Within DFT (r2SCAN), a Zn atom (bonded to 4 O; 3.65 Å from the defect) at an O vacancy (charge +2; the missing O was bonded to 4 Zn; nearest metals Zn at 2.2 Å, Zn at 2.6 Å, Zn at 2.8 Å, Ga at 3.1 Å and Zn at 3.3 Å) in amorphous Ga-Zn oxide (Ga:Zn = 1:2) (remark: such values missed their lab check; a learned potential made the glass; includes a lasting rearrangement of the glass) is found to have a C_Q(⁶⁷Zn) of 25.2 MHz and an asymmetry parameter η of the electric field gradient tensor of 0.38.
Within r2SCAN+rVV10, the band of the antisymmetric Si-C stretch of CH3 bonded to Si (mixed with the rock of CH3 bonded to Si; 2 modes per cell) at the reacting site after the step Si-H* + SiMe3(NMe2) → Si-SiMe3* + HNMe2 on Si(100)-(2×1), with one H on each dimer atom (1.2 nm² cell) (remark: the product may have lower forms) is found to have a mean harmonic wavenumber weighted by IR intensity of 690 cm-1 and a harmonic frequency of the deuterated isotopologue (D replacing H) of 544 cm-1.
a regular As-As bond with added 2 F near the interface of Al2O3 on As-terminated In0.5Ga0.5As(001) (1.2 Å into the In0.5Ga0.5As from interface 1, the upper As-terminated (001) face of In0.5Ga0.5As against Al2O3) was studied in TASK (remark: one site in one model; one charge is only metastable; the passivant doesn't stay bonded at the defect; the defect moves or rebonds away from this site; includes a wider rearrangement of the stack; the same calculation in HSE06 missed its lab check), where its ε(+2/0) − E_VBM, In₀.₅Ga₀.₅As equals -0.17 eV, its ε(+1/0) − E_VBM, In₀.₅Ga₀.₅As equals -0.83 eV, its ε(0/-1) − E_VBM, In₀.₅Ga₀.₅As equals 0.86 eV and its ε(-1/-2) − E_VBM, In₀.₅Ga₀.₅As equals -0.07 eV.
Within DFT (r2SCAN), a free-standing 0.93 nm thick (0001) film of Ti (P6₃/mmc) (4-layer slab) (remark: this method missed its lab check on elements' work functions; the relaxation wasn't fully converged; magnetic here, unlike the bulk, perhaps spuriously) is found to have a work function of 3.97 eV.
Within harmonic transition-state theory on RPBE//rev-vdW-DF2, the reaction IrCl(CO)3* → IrCl(CO)2* + CO* on Ir(111) precovered with 5.8 CH3 per nm² (1.03 nm² cell) (remark: the saddle has no imaginary mode on a rigid slab; the layer rearranges into a higher form than its reference, and a lower one may exist; may be too fast, as any rise to the separated fragments isn't counted) is found to have a decadic logarithm of the reactive sticking coefficient at 300 °C in the absence of blocking by the layer of -12.4.
Within ωB97M-V/SMD//B3LYP-D4 with no outer waters, [Ge(C₃H₂O₄)₂(OH)₂]²⁻ in aqueous solution (octahedral, singlet, ligand bound by 4 carboxyl O; ligand, in any protonation state: malonate) is found to have a minimum Wiberg bond order between Ge and a carboxyl O of the ligand of 0.46, a highest Wiberg bond index for coordination of the ligand's carboxyl oxygen to germanium of 0.47 and a WBI of the Ge–O(hydroxide) bond of 0.65.
Within ωB97M-V//ωB97X-D3(BJ), the dissociation of La(NCO)₃⁺ into La(NCO)₂ and NCO⁺ in the gas phase (remark: not checked against measurements) is found to have a ΔE of dissociation at 0 K of 7.24 eV.
Within DFT (r2SCAN), an O atom (bonded to 2 In and 2 Zn; 3.85 Å from the defect) at an O vacancy holding two H (charge 0; as two H on metals; the missing O was bonded to 3 In and 1 Zn; nearest metals In at 1.7 Å, Zn at 2.3 Å, In at 2.4 Å, In at 2.7 Å and In at 3.6 Å) in amorphous In-Zn oxide (In:Zn = 1:3) (remark: not checked against measurements; a learned potential made the glass; with the core hole its sign may differ) is found to have an initial-state O 1s core-level binding energy shift relative to the O average in the defect-free film of -0.04 eV and a ΔE_B(O 1s, initial state) with respect to the same site in the defect-free cell of -0.20 eV.
The etch step *Al + *NH2 + HF(g) + NH3(g) → *Al-F + NH3(g) + NH3(g) (HF turning NH2 into NH3, with NH3 as the proton's relay) on AlN(10-10) with coadsorbed NH₂ (one on each surface Al) and H (one on each surface N) (computational cell spanning 0.93 nm² in the surface plane) was studied in HSE06-D3(BJ)//r2SCAN+rVV10 (remark: not checked against measurements), where its total binding energy of the two coadsorbed reactants relative to the free molecules and surface (negative if bound) equals -1.11 eV, its overall reaction energy (isolated reactants to isolated products) equals -1.31 eV and its energy of reaction from infinitely separated reactants to surface-bound products prior to desorption equals -1.32 eV.
Within rev-vdW-DF2, CH₃OH(ads) → CH₂OH(ads) + H(ads) on Mo(321) at a PhEt precoverage of 1.2 nm⁻² (1.67 nm² cell, PhEt: ethylbenzene) (remark: this method missed its lab check on clean surfaces' barriers; any barrier to entering the layer is left out) is found to have a saddle-point energy with respect to the gaseous reactant of -0.24 eV.
An interstitial hydrogen atom in alpha-Ga₂O₃ (q = +1) was studied in HSE06 (partly with r2SCAN force constants) + T-matrix (remark: not checked against measurements; the defect's scattering is probably a little low; a charged defect's resonance can depend on the cell's size), where its ν_res, lowest resonant scattering frequency of phonons, sharp or broad, from phase shifts equals 4.1 THz.
the reaction 2 Ni(EtCp)2(g) + SiH3Cl(g) → Ni2Si(s) + 4 cyclo[C(CHCH3)CHCHCHCH](g) + 3 H2(g) + HCl(g) was studied in ωB97M-V with measured sublimation enthalpies and rev-vdW-DF2's formation energy of the solid (remark: this method missed its lab check), where its change in enthalpy on reaction, ΔH, at 298 K equals 2.10 eV.